First-principles data

When Mg5CdO6 (Cm) is calculated with DFT-PBEsol, the average of the 5 shortest interatomic distances from the Cd site is 2.203 Å.